Relaxed structures from a DFT study of interstitial O near the interface of SiO2 on the polar faces of Al0.25Ga0.75N

They can include metastable forms and reference structures, such as a clean host or a free molecule. Learned potentials proposed many of the starting structures, and made any amorphous part.

A periodic cell (Al20Ga59H6N75O74Si33, charge -2), relaxed in r2SCAN:
267
Lattice="11.4786 0 0 -0.4415 11.4701 0 0.8757 -0.6175 24.9292" pbc="T T T"
N 2.311 8.867 0.208
N 0.018 6.382 0.471
N 8.445 7.178 0.489
N 9.364 4.138 0.618
N 4.591 11.042 0.595
N 6.195 4.868 0.734
N 3.24 5.697 0.673
N 5.38 7.892 0.667
N 10.707 9.56 0.841
N 7.744 10.307 0.836
N 1.824 0.279 0.887
N 10.338 1.12 0.949
N 7.193 1.885 0.876
N 1.022 3.353 0.854
Ga 1.803 7.055 0.943
N 4.084 2.664 0.984
Ga 8.001 5.4 1.219
Ga 10.306 7.709 1.24
Ga 4.021 9.261 1.153
Ga 3.66 0.795 1.315
Ga 11.134 4.688 1.254
Ga 7.17 8.497 1.313
Ga 6.749 0.066 1.359
Ga 8.985 2.393 1.396
Ga 2.756 3.976 1.45
Al 4.959 6.148 1.372
Al 9.455 10.837 1.445
Al 0.587 1.596 1.465
Ga 5.868 3.144 1.504
Al 1.016 9.732 1.505
N 1.189 7.912 2.441
N 11.197 4.797 3.215
N 8.02 5.451 3.213
N 10.1 7.792 3.214
N 4.017 9.196 3.184
N 6.719 0.093 3.309
N 3.692 0.856 3.301
N 0.59 1.726 3.332
N 8.957 2.452 3.343
N 5.008 6.18 3.287
N 7.06 8.498 3.258
N 9.371 10.836 3.319
N 5.894 3.201 3.419
N 2.82 3.995 3.39
N 1.013 10.169 3.386
Ga 0.197 6.667 3.703
Al 2.246 8.683 3.819
Ga 1.903 0.423 3.939
Ga 10.298 1.157 3.912
Ga 1.009 3.515 3.935
Ga 9.423 4.27 3.889
Al 6.342 4.96 3.917
Ga 8.425 7.24 3.887
Al 5.337 7.979 3.859
Ga 10.719 9.546 3.878
Ga 7.604 10.276 3.906
Ga 4.504 10.982 3.899
Ga 7.198 1.876 3.961
Ga 4.117 2.621 3.955
Al 3.422 5.6 4.138
O 2.252 6.86 4.287
N 9.454 4.225 5.85
N 6.363 4.951 5.822
N 0.132 6.48 5.802
N 8.474 7.249 5.85
N 5.375 8.005 5.788
N 10.72 9.533 5.838
N 1.913 0.403 5.894
N 10.293 1.132 5.858
N 7.185 1.839 5.905
N 4.128 2.605 5.906
N 0.994 3.48 5.882
N 2.379 8.824 5.865
N 7.585 10.309 5.872
N 4.586 10.998 5.884
N 3.387 5.588 6.031
Al 1.978 6.95 6.183
Ga 8.969 2.422 6.438
Al 11.184 4.747 6.423
Ga 10.282 7.737 6.414
Al 4.105 9.252 6.444
Ga 1.026 10.054 6.419
Ga 9.389 10.8 6.426
Al 6.741 0.089 6.467
Ga 3.697 0.819 6.489
Ga 0.577 1.669 6.466
Ga 5.893 3.183 6.495
Ga 2.79 3.873 6.534
Ga 8.098 5.461 6.509
Ga 7.138 8.507 6.485
Ga 5.083 6.22 6.58
N 11.171 4.672 8.328
N 1.929 6.94 8.262
N 6.736 0.112 8.374
N 0.607 1.601 8.418
N 8.957 2.402 8.37
N 10.245 7.758 8.381
N 4.175 9.219 8.372
N 1.024 10.094 8.429
N 9.392 10.79 8.372
N 3.662 0.876 8.466
N 5.851 3.226 8.466
N 2.794 3.874 8.466
N 8.027 5.435 8.476
N 7.116 8.48 8.464
N 5.084 6.239 8.565
Ga 2.358 8.733 8.83
Ga 0.127 6.477 8.882
Al 1.912 0.377 8.974
Ga 10.277 1.114 8.958
Ga 7.197 1.907 9.02
Al 4.116 2.663 8.981
Ga 1.004 3.401 9.049
Ga 9.414 4.175 9.019
Ga 3.261 5.684 8.988
Ga 10.715 9.527 8.989
Ga 7.625 10.282 8.986
Ga 4.551 11.016 9.015
Ga 8.499 7.233 9.09
Al 6.326 4.94 9.168
Al 5.416 8.005 9.167
N 4.086 2.695 10.833
N 0.141 6.494 10.83
N 2.341 8.697 10.819
N 1.925 0.379 10.937
N 10.279 1.122 10.873
N 9.429 4.105 10.945
N 7.655 10.289 10.911
N 7.254 1.903 10.972
N 0.983 3.315 11
N 3.198 5.719 11.026
N 8.517 7.229 11.042
N 10.739 9.558 10.999
N 4.514 10.997 11.018
N 6.319 4.917 11.134
Al 1.866 6.954 11.139
N 5.34 8.068 11.151
Ga 1.072 10.025 11.305
Ga 3.732 0.932 11.359
Ga 6.764 0.114 11.529
Al 0.524 1.552 11.539
Ga 11.197 4.691 11.513
Ga 9.393 10.835 11.493
Al 9.008 2.369 11.559
Ga 5.833 3.071 11.623
Ga 2.743 3.892 11.674
Ga 8.163 5.405 11.692
Ga 10.312 7.728 11.707
Ga 7.209 8.532 11.68
Al 3.934 9.298 11.684
Ga 4.969 6.212 11.804
O 5.251 2.079 13.115
O 11.728 1 13.169
H 2.807 3.785 13.197
O 11.424 5.179 13.25
H 10.537 7.869 13.217
O 2.925 9.526 13.178
O 6.94 -0.111 13.296
O 9.304 2.146 13.26
O 8.737 5.291 13.411
O 7.58 8.899 13.445
O 5.011 6.114 13.646
O 9.112 11.051 13.715
Si 10.313 1.1 13.947
Si 7.544 10.395 14.024
Si 10.137 5.264 14.203
Si 5.349 2.326 14.707
Si 3.135 9.263 14.782
O 6.474 3.507 14.891
O 3.44 7.711 15.005
Si 4.268 6.332 15.057
O 4.42 10.169 15.083
O 3.848 2.684 15.215
O 10.257 4.02 15.232
O 10.167 6.568 15.21
O 3.115 5.199 15.287
O 10.672 1.47 15.484
O 5.823 1.091 15.629
O 7.026 10.47 15.563
O 1.258 3.211 15.685
O 1.876 9.571 15.775
Si 2.793 3.72 15.857
Si 5.516 10.985 15.925
Si 11.163 2.95 16.001
O 7.883 5.555 16.01
Si 7.255 4.047 16.197
O 5.242 6.441 16.389
Si 9.05 6.669 16.357
O 8.675 8.252 16.584
O 10.911 9.696 16.667
O 8.287 2.957 16.801
Si 0.979 9.422 17.129
O 6.111 4.188 17.345
O 3.064 3.766 17.433
Si 9.486 9.404 17.407
O 5.138 10.662 17.448
O 10.772 3.054 17.584
O 8.593 10.73 17.723
Si 5.728 5.702 17.772
O 9.603 6.207 17.811
O 1.068 7.965 17.893
Si 9.234 2.947 18.13
O 1.468 10.58 18.175
O 7.044 6.26 18.591
Si 3.2 4.624 18.775
O 4.482 5.624 18.786
O 1.904 5.58 18.922
O 9.922 8.911 18.892
Si 5.495 -0.372 18.995
O 9.084 1.579 18.956
Si 8.57 5.777 18.989
Si 8.556 0.064 19.076
O 4.541 0.937 19.15
O 8.75 4.163 19.103
Si 1.441 7.099 19.246
O 6.988 0.096 19.354
Si 1.738 -0.335 19.703
O 4.57 9.762 19.793
O 2.118 1.224 19.897
O 3.428 3.468 19.868
O 2.687 7.873 19.909
Si 3.602 1.878 20.106
O 11.253 10.889 20.149
Si 10.043 9.836 20.231
O 11.676 6.873 20.289
O 9.024 6.497 20.352
O 8.734 10.759 20.358
Si 3.347 9.145 20.67
O 2.239 10.32 20.715
Si 10.309 7.124 21.12
O 10.206 8.72 21.361
O 4.289 1.86 21.555
O 5.724 -0.301 22.107
O 3.661 8.662 22.175
Si 5.192 1.107 22.647
O 10.175 6.468 22.629
O 11.427 4.17 23.103
O 1.548 7.298 23.083
O 5.295 4.072 23.215
O 6.145 8.607 23.157
O 8.72 4.025 23.311
O 2.713 4.712 23.266
O 10.14 1.848 23.358
O 6.416 1.863 23.401
O 7.426 6.247 23.369
O 4.729 6.516 23.444
Si 2.638 8.424 23.443
Ga 1.084 5.544 23.502
O 8.739 8.342 23.515
O 1.906 9.891 23.469
O 8.158 -0.579 23.559
O 1.533 0.896 23.569
Ga 5.976 10.338 23.554
O 10.3 10.36 23.601
Si 10.162 3.408 23.722
Ga 6.976 3.655 23.733
Si 8.963 6.767 23.695
O 4.082 0.607 23.783
Si 4.173 5.024 23.79
Si 6.147 7.193 23.816
Ga 11.266 0.584 23.909
Si 8.835 9.86 23.998
Si 2.66 -0.124 24.074
H 8.028 1.233 24.78
H 1.96 2.699 24.76
H 11.595 9.087 24.757
H 5.037 2.093 24.9

A periodic cell (Al20Ga59H6N75O74Si33, charge +2), relaxed in r2SCAN:
267
Lattice="11.4786 0 0 -0.4415 11.4701 0 0.8757 -0.6175 24.9292" pbc="T T T"
N 2.308 8.856 0.427
N 8.475 7.178 0.452
N 4.628 11.074 0.575
N 9.402 4.162 0.68
N 6.247 4.896 0.738
N 3.311 5.711 0.71
N 0.164 6.47 0.725
N 5.417 7.934 0.671
N 1.042 3.402 0.849
N 10.755 9.6 0.801
N 7.785 10.33 0.827
N 1.881 0.424 0.865
N 10.373 1.149 0.922
N 7.233 1.912 0.863
N 4.135 2.704 0.957
Ga 10.251 7.761 1.113
Ga 8.034 5.413 1.23
Ga 1.966 7.054 1.181
Ga 4.104 9.316 1.189
Ga 6.796 0.092 1.325
Ga 3.747 0.851 1.286
Ga 11.151 4.695 1.293
Ga 7.211 8.528 1.272
Al 1.052 10.077 1.253
Al 0.594 1.66 1.446
Ga 9.017 2.402 1.401
Ga 2.791 3.977 1.419
Al 5.037 6.179 1.351
Al 9.479 10.874 1.414
Ga 5.918 3.173 1.485
N 10.199 7.792 3.099
N 8.047 5.455 3.239
N 2.032 7.023 3.214
N 7.141 8.504 3.235
N 4.11 9.24 3.209
N 1.094 9.979 3.189
N 6.779 0.106 3.288
N 3.724 0.856 3.277
N 0.631 1.664 3.321
N 11.191 4.74 3.277
N 5.025 6.221 3.275
N 9.437 10.822 3.296
N 8.988 2.437 3.356
N 5.915 3.209 3.407
N 2.816 4.005 3.383
Ga 0.17 6.604 3.488
Al 3.296 5.747 3.828
Al 5.42 8.004 3.841
Ga 10.765 9.525 3.83
Ga 1.95 0.33 3.86
Ga 10.326 1.142 3.917
Ga 4.136 2.642 3.925
Ga 1.028 3.456 3.938
Ga 9.417 4.241 3.926
Al 6.339 4.97 3.904
Ga 8.482 7.24 3.852
Al 2.393 8.776 3.855
Ga 7.657 10.288 3.892
Ga 4.582 11.031 3.897
Ga 7.222 1.883 3.955
N 11.374 6.912 5.459
N 1.947 0.289 5.817
N 6.353 4.942 5.812
O 3.376 5.735 5.765
N 8.382 7.255 5.823
N 5.375 8.017 5.774
N 2.434 8.705 5.795
N 10.743 9.545 5.795
N 10.319 1.124 5.862
N 7.197 1.837 5.899
N 4.132 2.629 5.877
N 1.016 3.382 5.888
N 9.477 4.22 5.895
N 7.611 10.317 5.864
N 4.607 11.006 5.875
N 0.593 6.069 6.112
Al 6.763 0.092 6.489
Ga 3.703 0.805 6.486
Ga 0.625 1.536 6.491
Ga 8.968 2.385 6.473
Ga 5.912 3.165 6.506
Ga 2.776 3.805 6.504
Ga 8.104 5.451 6.536
Al 2.22 6.975 6.451
Ga 10.03 7.897 6.485
Ga 7.113 8.547 6.508
Al 4.149 9.276 6.463
Ga 1.047 9.983 6.463
Ga 9.402 10.818 6.457
Al 11.172 4.462 6.64
Ga 5.198 6.26 6.555
N 1.986 6.923 8.296
N 6.765 0.088 8.385
N 3.677 0.864 8.436
N 0.663 1.537 8.431
N 8.98 2.357 8.389
N 2.823 3.898 8.401
N 10.278 7.737 8.38
N 4.182 9.215 8.372
N 1.075 10.055 8.421
N 9.445 10.744 8.388
N 5.874 3.207 8.454
N 11.182 4.582 8.462
N 8.045 5.419 8.484
N 5.077 6.225 8.505
N 7.133 8.467 8.469
Ga 0.134 6.425 8.93
Ga 10.314 1.074 9.009
Al 4.137 2.641 8.972
Ga 2.392 8.741 8.954
Ga 7.665 10.269 9.029
Al 1.972 0.331 9.079
Ga 7.213 1.88 9.054
Ga 1.054 3.324 9.122
Ga 9.393 4.12 9.092
Ga 3.3 5.648 9.085
Ga 8.509 7.216 9.134
Ga 10.786 9.519 9.102
Ga 4.57 11.029 9.055
Al 6.337 4.918 9.171
Al 5.428 8.004 9.186
N 4.091 2.707 10.797
N 0.164 6.468 10.846
N 10.309 1.093 10.903
N 2.366 8.65 10.874
N 7.706 10.268 10.937
N 2.007 0.362 11.018
N 7.26 1.892 10.996
N 1.01 3.271 11.043
N 9.428 4.071 10.983
N 3.207 5.698 11.037
N 4.539 11.001 11.032
N 6.322 4.91 11.115
N 8.543 7.223 11.059
N 10.838 9.557 11.087
N 5.347 8.058 11.156
Al 1.873 6.925 11.254
Ga 6.803 0.086 11.549
Ga 11.202 4.65 11.545
Ga 3.821 0.983 11.563
Al 0.56 1.495 11.606
Al 9.025 2.333 11.603
Ga 5.826 3.058 11.614
Ga 1.191 10.03 11.631
Ga 9.442 10.807 11.595
Ga 2.767 3.863 11.704
Ga 8.164 5.39 11.704
Ga 7.225 8.521 11.711
Al 3.947 9.317 11.684
Ga 4.987 6.196 11.832
Ga 10.341 7.718 11.757
O 5.062 1.937 13.04
O 2.649 9.76 13.103
O 11.716 0.871 13.203
H 2.846 3.792 13.217
O 6.956 -0.094 13.312
O 9.325 2.08 13.283
O 11.424 5.173 13.259
H 10.568 7.836 13.266
O 8.729 5.265 13.397
O 7.523 8.878 13.474
O 4.993 6.002 13.642
O 9.092 10.988 13.76
Si 10.308 1.032 14.003
Si 7.498 10.37 14.074
Si 10.122 5.239 14.209
O 3.27 7.689 14.545
Si 5.212 2.261 14.659
O 6.396 3.4 14.74
Si 2.997 9.271 14.681
O 4.39 10.039 14.882
Si 4.128 6.355 14.964
O 3.742 2.72 15.144
O 10.187 3.971 15.195
O 2.986 5.229 15.249
O 10.132 6.544 15.195
O 10.645 1.429 15.525
O 5.621 1.004 15.568
O 6.904 10.44 15.585
O 1.166 3.213 15.685
Si 2.693 3.742 15.834
O 1.896 9.529 15.824
O 7.762 5.599 15.867
Si 5.358 10.899 15.862
Si 11.081 2.936 16.025
Si 7.124 4.087 16.041
O 5.022 6.619 16.325
Si 8.957 6.671 16.286
O 8.649 8.27 16.501
O 10.929 9.66 16.634
O 8.134 3.026 16.724
O 5.904 4.295 17.092
Si 0.968 9.39 17.169
Si 9.481 9.396 17.34
O 4.832 10.556 17.339
O 2.98 3.771 17.4
O 10.617 3.072 17.58
Si 5.574 5.783 17.646
O 8.627 10.752 17.61
O 9.461 6.181 17.745
O 1.07 7.927 17.902
Si 9.056 2.976 18.071
O 1.438 10.531 18.242
O 6.907 6.289 18.468
Si 3.127 4.613 18.75
O 4.378 5.646 18.713
O 9.883 8.913 18.84
Si 5.358 -0.455 18.891
Si 8.468 0.041 18.936
O 8.864 1.594 18.862
Si 8.411 5.784 18.916
O 1.817 5.536 18.97
O 6.893 -0.082 19.121
O 4.488 0.901 19.118
O 8.558 4.172 19.063
Si 1.373 7.061 19.265
Si 1.68 -0.365 19.762
O 3.395 3.446 19.823
O 4.444 9.732 19.785
O 2.095 1.185 19.964
O 2.591 7.813 20.016
Si 3.578 1.864 20.073
Si 9.947 9.849 20.174
O 11.184 10.88 20.185
O 8.88 6.507 20.282
O 11.565 6.888 20.259
O 8.646 10.786 20.253
Si 3.259 9.113 20.699
O 2.14 10.275 20.819
Si 10.173 7.135 21.029
O 10.033 8.726 21.318
O 4.323 1.902 21.509
O 5.791 -0.241 22.061
O 3.643 8.669 22.228
O 10.102 6.461 22.544
Si 5.249 1.17 22.58
O 5.357 4.179 23.212
O 6.135 8.648 23.155
O 11.492 4.281 23.303
O 1.546 7.328 23.254
O 6.45 1.934 23.377
O 10.19 1.922 23.378
O 8.786 4.125 23.381
O 2.751 4.697 23.357
O 7.382 6.255 23.368
O 1.556 0.906 23.509
O 4.671 6.606 23.531
Si 2.698 8.4 23.524
Ga 6.026 10.39 23.491
O 8.209 -0.548 23.563
Ga 1.194 5.586 23.649
Si 8.94 6.742 23.634
O 8.72 8.332 23.558
O 10.345 10.356 23.609
O 4.147 0.653 23.743
Ga 7.026 3.711 23.697
O 2 9.878 23.673
Si 10.208 3.466 23.783
Si 4.213 5.067 23.823
Si 6.141 7.24 23.813
Ga 11.285 0.602 23.853
Si 2.724 -0.04 24.024
Si 8.869 9.862 23.975
H 11.582 9.121 24.713
H 8.077 1.27 24.765
H 1.956 2.763 24.751
H 5.103 2.131 24.871

A periodic cell (Al20Ga59H6N75O74Si33, charge +2, net moment 2 μB), relaxed in r2SCAN:
267
Lattice="11.4786 0 0 -0.4415 11.4701 0 0.8757 -0.6175 24.9292" pbc="T T T"
N 2.31 8.815 0.439
N 8.502 7.15 0.472
N 4.638 11.041 0.556
N 9.412 4.131 0.668
N 6.259 4.871 0.728
N 3.306 5.701 0.725
N 0.169 6.429 0.7
N 5.437 7.915 0.66
N 1.893 0.404 0.849
N 7.24 1.881 0.846
N 1.042 3.372 0.819
N 10.76 9.544 0.824
N 7.796 10.303 0.83
N 10.385 1.111 0.91
N 4.153 2.672 0.926
Ga 8.047 5.384 1.225
Ga 1.927 7.018 1.229
Ga 10.293 7.698 1.195
Ga 4.112 9.284 1.172
Al 1.057 10.056 1.235
Ga 6.803 0.062 1.314
Ga 3.76 0.822 1.265
Ga 11.162 4.673 1.297
Al 5.05 6.158 1.33
Ga 7.233 8.496 1.274
Al 0.602 1.635 1.428
Ga 9.027 2.367 1.378
Ga 2.797 3.936 1.372
Al 9.495 10.837 1.411
Ga 5.93 3.147 1.467
N 8.058 5.436 3.229
N 5.038 6.204 3.248
N 10.277 7.718 3.189
N 7.171 8.471 3.241
N 4.128 9.214 3.193
N 1.107 9.978 3.169
N 6.79 0.074 3.28
N 3.742 0.832 3.259
N 0.639 1.633 3.302
N 8.99 2.389 3.333
N 2.824 3.961 3.327
N 11.182 4.668 3.256
N 1.99 6.995 3.29
N 9.459 10.782 3.294
N 5.93 3.189 3.39
Ga 1.963 0.32 3.843
Al 3.306 5.703 3.751
Ga 0.135 6.462 3.804
Al 5.439 7.98 3.826
Al 2.403 8.785 3.817
Ga 10.795 9.494 3.836
Ga 10.338 1.109 3.903
Ga 7.229 1.854 3.938
Ga 4.149 2.621 3.894
Ga 1.039 3.42 3.904
Ga 9.406 4.19 3.897
Al 6.348 4.954 3.879
Ga 8.523 7.213 3.868
Ga 7.677 10.263 3.886
Ga 4.595 11.007 3.885
O 3.277 5.709 5.633
N 1.953 0.337 5.804
N 10.336 1.107 5.848
N 4.147 2.633 5.849
N 6.347 4.956 5.792
N 0.199 6.446 5.806
N 8.537 7.242 5.837
N 5.412 8.012 5.765
N 2.423 8.742 5.762
N 10.791 9.507 5.801
N 7.211 1.828 5.884
N 1.012 3.454 5.855
N 9.47 4.208 5.859
N 7.638 10.304 5.857
N 4.616 10.99 5.869
Al 1.969 6.957 6.053
Ga 8.999 2.389 6.437
Ga 2.782 3.826 6.439
Al 11.201 4.707 6.442
Ga 10.315 7.752 6.449
Al 4.144 9.251 6.441
Ga 1.058 10.036 6.441
Ga 9.445 10.779 6.438
Al 6.782 0.08 6.467
Ga 3.718 0.812 6.458
Ga 0.622 1.61 6.458
Ga 5.929 3.165 6.471
Ga 8.123 5.455 6.5
Ga 5.167 6.268 6.512
Ga 7.201 8.518 6.483
N 2.335 6.605 7.884
N 11.199 4.697 8.338
N 6.775 0.111 8.369
N 3.689 0.864 8.419
N 0.654 1.622 8.406
N 8.991 2.383 8.361
N 5.893 3.221 8.429
N 2.854 3.845 8.352
N 10.206 7.822 8.408
N 4.165 9.232 8.368
N 1.032 10.184 8.416
N 9.444 10.782 8.379
N 8.078 5.447 8.459
N 5.155 6.229 8.478
N 7.104 8.503 8.452
N 1.6 7.281 8.672
Al 4.168 2.616 8.94
Ga 10.32 1.109 8.978
Ga 7.233 1.901 9.025
Ga 9.425 4.14 9.024
Ga 7.671 10.296 9.009
Ga 4.597 11.06 9.045
Al 1.956 0.437 9.069
Ga 1.037 3.413 9.054
Al 6.401 4.92 9.142
Ga 3.511 5.472 9.077
Ga 11.298 6.444 9.094
Ga 8.455 7.269 9.116
Ga 2.404 9.059 9.06
Ga 10.767 9.574 9.117
Al 5.417 8.024 9.176
N 4.097 2.75 10.765
N 10.312 1.131 10.877
N 9.443 4.111 10.932
N 3.203 5.744 10.948
N 2.365 8.748 10.929
N 7.704 10.303 10.922
N 2.009 0.423 11.013
N 7.264 1.929 10.975
N 1.003 3.33 10.992
N 11.586 6.5 10.957
N 4.542 11.042 11.027
N 6.324 4.942 11.091
Al 1.861 6.989 11.094
N 8.524 7.262 11.053
N 10.839 9.599 11.116
N 5.333 8.097 11.154
Ga 6.809 0.127 11.532
Ga 3.825 1.033 11.562
Al 0.555 1.551 11.577
Al 9.031 2.375 11.568
Ga 5.829 3.092 11.592
Ga 11.194 4.659 11.593
Ga 9.434 10.854 11.585
Ga 2.757 3.906 11.659
Ga 8.172 5.421 11.675
Ga 7.213 8.562 11.704
Al 3.955 9.376 11.729
Ga 1.176 10.113 11.697
Ga 4.986 6.234 11.814
Ga 10.295 7.781 11.822
O 5.04 1.969 13.019
O 2.642 9.844 13.146
O 11.722 0.92 13.178
H 2.849 3.881 13.172
O 6.951 -0.039 13.298
O 9.341 2.136 13.25
O 11.413 5.111 13.317
H 10.461 7.896 13.336
O 8.723 5.265 13.372
O 7.508 8.93 13.467
O 4.954 6.014 13.617
O 9.088 11.038 13.728
Si 10.311 1.078 13.977
Si 7.493 10.424 14.06
Si 10.091 5.227 14.227
O 3.253 7.714 14.531
Si 5.177 2.281 14.644
O 6.372 3.405 14.738
Si 2.996 9.296 14.703
Si 4.1 6.373 14.949
O 4.416 10.021 14.887
O 3.701 2.747 15.109
O 10.121 3.979 15.239
O 2.954 5.252 15.239
O 10.103 6.546 15.194
O 5.564 1.014 15.549
O 10.634 1.447 15.507
O 6.914 10.504 15.575
O 1.128 3.248 15.69
Si 2.662 3.765 15.825
O 7.744 5.595 15.864
O 1.907 9.548 15.856
Si 5.356 10.92 15.86
Si 11.049 2.949 16.039
Si 7.101 4.084 16.045
O 5.003 6.623 16.307
Si 8.935 6.671 16.295
O 8.637 8.272 16.514
O 10.926 9.654 16.639
O 8.096 3.013 16.737
O 5.877 4.301 17.088
Si 0.962 9.389 17.189
O 4.84 10.564 17.335
O 2.969 3.78 17.386
Si 9.479 9.396 17.35
O 10.586 3.056 17.595
Si 5.553 5.792 17.636
O 8.623 10.751 17.622
O 9.44 6.173 17.749
O 1.066 7.919 17.906
Si 9.023 2.967 18.083
O 1.421 10.524 18.27
O 6.888 6.294 18.459
Si 3.116 4.609 18.745
O 4.358 5.656 18.703
O 9.889 8.916 18.848
Si 5.35 -0.468 18.895
O 8.834 1.589 18.878
Si 8.387 5.782 18.921
Si 8.459 0.03 18.952
O 1.804 5.525 18.974
O 6.885 -0.108 19.138
O 4.479 0.887 19.112
O 8.524 4.169 19.066
Si 1.36 7.051 19.271
Si 1.675 -0.371 19.791
O 3.398 3.436 19.807
O 4.428 9.713 19.772
O 2.094 1.179 19.981
O 2.572 7.804 20.029
Si 3.579 1.855 20.073
Si 9.944 9.84 20.192
O 11.182 10.869 20.223
O 8.861 6.501 20.285
O 11.546 6.876 20.252
O 8.644 10.779 20.265
Si 3.254 9.1 20.709
O 2.145 10.271 20.841
Si 10.161 7.118 21.036
O 10.018 8.708 21.326
O 4.341 1.894 21.499
O 5.81 -0.263 22.04
O 3.652 8.653 22.233
O 10.109 6.435 22.544
Si 5.262 1.144 22.564
O 6.159 8.616 23.126
O 5.357 4.155 23.241
O 1.559 7.294 23.235
O 11.5 4.247 23.279
O 6.461 1.912 23.357
O 10.2 1.886 23.372
O 8.798 4.092 23.368
O 2.76 4.677 23.354
O 7.403 6.221 23.376
O 1.564 0.862 23.48
O 4.687 6.589 23.529
Si 2.707 8.359 23.528
Ga 6.039 10.357 23.47
O 8.223 -0.583 23.555
Ga 1.195 5.556 23.649
O 8.73 8.297 23.574
O 10.359 10.315 23.612
O 4.156 0.614 23.716
Ga 7.038 3.691 23.69
Si 8.962 6.709 23.652
O 2.004 9.835 23.691
Ga 11.296 0.564 23.842
Si 10.221 3.433 23.773
Si 4.214 5.057 23.834
Si 6.163 7.216 23.804
Si 2.733 -0.074 24.009
Si 8.881 9.829 23.979
H 8.081 1.236 24.749
H 1.94 2.737 24.722
H 11.573 9.025 24.732
H 5.138 2.094 24.841
